{"formula": "SrTiF6", "sg": "Fm-3m", "xc": "SevenNet-0 (machine-learned potential)", "compression modulus [GPa]": 50}
{"formula": "ZnYSn2", "sg": "P4/mmm, tetragonal", "xc": "DFT-LDA", "theoretical energy band gap [eV]": 0.0}
{"formula": "ZrTiPd", "sg": "I4mm, tetragonal", "xc": "PBEsol+DMFT", "largest long-lived d-shell local moment in the paramagnetic state [Bohr magnetons]": 0.166, "largest instantaneous d-shell magnetic moment [Bohr magnetons]": 1.647, "m*/m_band": 1.107}
{"formula": "BSi2P", "sg": "I-42d, tetragonal", "xc": "PET-OMAD-S (machine-learned potential)", "compression modulus [GPa]": 118}
{"formula": "MnGaSn", "sg": "I4mm", "case": "+1.5% biaxial strain in the (001) plane", "xc": "PBEsol+DMFT", "largest long-lived d-shell local moment in the paramagnetic state [Bohr magnetons]": 3.190, "largest instantaneous d-shell magnetic moment [Bohr magnetons]": 3.410}
{"formula": "RbY2InS4", "sg": "P-6m2", "xc": "PBEsol+SOC", "volume per atom [A^3/atom]": 25}
{"formula": "Cs2RbTlCl4", "sg": "I4/mmm, tetragonal", "case": "+2% [001] uniaxial strain", "xc": "r2SCAN0", "theoretical energy band gap [eV]": 6.0}
{"formula": "K2TaNbO6", "sg": "R3m, rhombohedral", "xc": "r2SCAN meta-GGA", "Hill shear modulus [GPa]": 48.96, "E_VRH [GPa]": 132.2, "C11 [GPa]": 266.3, "C12 [GPa]": 106.6, "C13 [GPa]": 77.25}
{"formula": "NiPt5Fe2", "sg": "I4/mmm, tetragonal", "case": "ε_biax = -3.6% in the (001) plane", "xc": "HSE06 hybrid DFT", "DOS near E_F (about ±0.2 eV) [states/eV per atom]": 0.364, "electron spin polarization in an energy window around E_F [%]": -31.32, "highest spin magnetic moment among all atomic sites [Bohr magnetons]": 3.788, "E(ε) − E(0) [meV/atom]": 42.70, "avg. in-plane stress (+ = tension) [GPa]": -13.64}
{"formula": "Ca2Hf3O8", "sg": "C2/m, monoclinic", "case": "[100], [010] shear strain component = +0.75%", "xc": "TPSSh", "theoretical energy band gap [eV]": 5.2}
{"formula": "Sr2Mg2Au2Si3Ge", "sg": "C2, monoclinic", "xc": "HSE03", "theoretical energy band gap [eV]": 0.0}
{"formula": "LiBiCl6", "sg": "P312, trigonal", "xc": "GGA-PBEsol", "C33 [GPa]": 33.43, "C44 [GPa]": 4.72, "ν_VRH": 0.307, "v_L (polycrystal) [km s⁻¹]": 2.661, "polycrystalline shear wave velocity [km s⁻¹]": 1.404, "Θ_D (elastic) [K]": 161.1}
{"formula": "Al8P5Sb3", "sg": "Pm, monoclinic", "case": "ε_biax = +0.75% in the (010) plane", "xc": "r2SCAN meta-GGA", "theoretical direct gap E_g,dir [eV]": 0.799}
{"formula": "BeAg2GeTe3Se", "sg": "P1, triclinic", "case": "ε_biax = -1.5% in the (001) plane", "xc": "DD-RSH-CAM", "theoretical energy band gap [eV]": 1.3}
{"formula": "Tl2PdCl3Br", "sg": "Amm2, orthorhombic", "case": "+0.8% [001] uniaxial strain", "xc": "r2SCAN meta-GGA", "lowest optical phonon frequency at Γ (imaginary shown as negative) [cm^-1]": 32.23, "mean electronic dielectric constant ε_∞": 3.791, "direction-averaged n(0)": 1.947}
{"formula": "Ga7AlAs7Sb", "sg": "R3m, rhombohedral", "xc": "r2SCAN meta-GGA", "remark": "doubtful: the gap is so narrow that the bands may be crossed or inverted", "theoretical energy band gap [eV]": 0.1}